| formula | space group | case | method | remark | formation energy [eV] |
|---|---|---|---|---|---|
| Al2NP | P3m1, #156 | neutral V_N defect (site 1 of 2), 32 atoms per supercell, pure elements as reference | r2SCAN meta-GGA | - | 4.83 |
| ordered Mg0.4Cd0.4Zn0.2Te | I-4m2, #119 | neutral V_Zn defect, 50 atoms per supercell, pure elements as reference | r2SCAN meta-GGA | - | 3.12 |
| ordered In0.125Ga0.75Al0.125P | P1, #1 | neutral V_Ga defect (site 4 of 6), 32 atoms per supercell, pure elements as reference | DFT-LDA | doubtful: it includes the strain energy of another functional's geometry | 2.95 |
| GaMgNiRu | Pmmm, #47 | neutral H_i defect, 32 atoms per supercell, pure elements as reference | PET-OMat-S (machine-learned potential) | - | 0.00 |
| ordered InP0.5As0.5 | Cm, #8 | neutral V_As defect (site 3 of 4), 32 atoms per supercell, pure elements as reference | r2SCAN meta-GGA | - | 2.96 |
| CaGe2PdRh | I-4m2, #119 | neutral V_Ge defect, 25 atoms per supercell, pure elements as reference | HSE06 hybrid DFT | doubtful: it includes the strain energy of another functional's geometry | 2.04 |
| Cd2SSe2Zn | P3m1, #156 | neutral Cd_Zn defect (next to 1 S and 3 Se), 36 atoms per supercell, pure elements as reference | PET-OMat-S (machine-learned potential) | - | 0.13 |
| Al6CuNi4Rh | Amm2, #38 | neutral V_Ni defect (site 4 of 4), 24 atoms per supercell, pure elements as reference | SevenNet-l3i5 (machine-learned potential) | - | 1.08 |
| Au3BiMg4 | R-3m, #166 | neutral V_Au defect (7-fold site), 32 atoms per supercell, pure elements as reference | DFT (PBEsol) | - | 0.92 |
| Mg5Sc3 | Cmmm, #65 | neutral V_Sc defect (8-fold site), supercell size: 32 atoms, chemical potential limit: Mg-rich | HSE06 hybrid DFT | doubtful: it includes the strain energy of another functional's geometry | 1.01 |
| Zr8Ga4CN3 | P-3m1 | neutral Zr vacancy (site 1 of 4), 48-atom cell, from the pure elements | HSE06 hybrid DFT | doubtful: it includes the strain energy of another functional's geometry | 5.72 |
| As2BGa | I-42d, #122 | neutral Ga_i defect, 64 atoms per supercell, pure elements as reference | HSE06 hybrid DFT | doubtful: it includes the strain energy of another functional's geometry | 5.29 |
| Ga5NAs4 | Imm2 | neutral Ga vacancy (next to 2 N), 30-atom cell, from the pure elements | r2SCAN+SOC | doubtful: it includes the strain energy of another functional's geometry | 2.56 |
| S3SeTaW | - | neutral V_W defect in a sheet, 36 atoms per supercell, pure elements as reference | r2SCAN+SOC | doubtful: it includes the strain energy of another functional's geometry | 5.17 |
| C4NbTa4Ti3 | P3m1, #156 | neutral V_Nb defect, 48 atoms per supercell, pure elements as reference | HSE06 hybrid DFT | doubtful: it includes the strain energy of another functional's geometry | 5.55 |
| S6TaZr2 | - | neutral Ta_Zr defect in a sheet, 27 atoms per supercell, pure elements as reference | DFT (PBEsol) | doubtful: this method may have relaxed the cell to another structure than the given one | 1.67 |
| Al3Ge2Mg3Zn | P31m, #157 | neutral Zn_Al defect, 27 atoms per supercell, pure elements as reference | DFT (PBEsol) | - | -0.07 |
| ordered IrGa0.75Al0.25 | P4/mmm, #123 | neutral Ir_Al defect, 32 atoms per supercell, pure elements as reference | MACE-MPA-0 (machine-learned potential) | - | 3.43 |
| monoclinic iron(III) niobate | P2/c, #13 | neutral V_Fe defect, 24 atoms per supercell, pure elements as reference | DFT (PBEsol) | - | 3.84 |
| MnPt2Se6 | - | neutral Se vacancy (next to 1 Mn and 2 Pt) in a sheet, 27-atom cell, from the pure elements | PET-OMat-S (machine-learned potential) | - | 1.50 |
| Pd3Rh | Pm-3m, #221 | neutral Pd_Rh defect, supercell size: 32 atoms, chemical potential limit: Pd-rich | HSE06 hybrid DFT | doubtful: it includes the strain energy of another functional's geometry | -0.07 |
| MoNbS8Zr2 | Imm2, #44 | neutral V_S defect (site 1 of 4), 24 atoms per supercell, pure elements as reference | PET-MAD-S 1.6 (machine-learned potential) | doubtful: it includes the strain energy of another functional's geometry | 2.92 |
| C4Hf6N3Nb | Cm, #8 | neutral N_C defect (site 1 of 4), 42 atoms per supercell, pure elements as reference | HSE06 hybrid DFT | doubtful: it includes the strain energy of another functional's geometry | -1.77 |
| AgPt3 | P-6m2, #187 | neutral N_i defect, supercell size: 36 atoms, chemical potential limit: Pt-rich | N12 | doubtful: it includes the strain energy of another functional's geometry | 2.83 |
| S2SiTe3Y6 | C2/m, #12 | neutral Si_Te defect (site 2 of 2), 36 atoms per supercell, pure elements as reference | HSE06 hybrid DFT | doubtful: it includes the strain energy of another functional's geometry | 1.56 |
| B4HfTa | P6/mmm, #191 | neutral Hf_Ta defect, 54 atoms per supercell, pure elements as reference | PET-OMat-S (machine-learned potential) | - | -1.16 |
| PdS2V | P-6m2, #187 | neutral Vac_S defect, 36 atoms per supercell, pure elements as reference | r2SCAN+rVV10 | - | 3.41 |
| In3Mg3NiRh2 | P-62m, #189 | neutral In_Mg defect, 27 atoms per supercell, pure elements as reference | MACE-MPA-0 (machine-learned potential) | - | 0.25 |
| ScIn2Al2N5 | Cm | neutral Al vacancy (site 2 of 2), 30-atom cell, from the pure elements | MS2 | doubtful: it includes the strain energy of another functional's geometry | 7.09 |
| Ge3PtTe4Y8 | R-3m, #166 | neutral V_Ge defect, 32 atoms per supercell, pure elements as reference | PET-OMat-S (machine-learned potential) | - | 2.40 |
| Ca2H4Pd | I4/mmm, #139 | neutral V_Pd defect, 35 atoms per supercell, pure elements as reference | MACE-MPA-0 (machine-learned potential) | - | 1.60 |
| Mg3Pd4Sb | R-3m | neutral Mg vacancy (8-fold site), 32-atom cell, from the pure elements | rVV10 | doubtful: it includes the strain energy of another functional's geometry | 2.15 |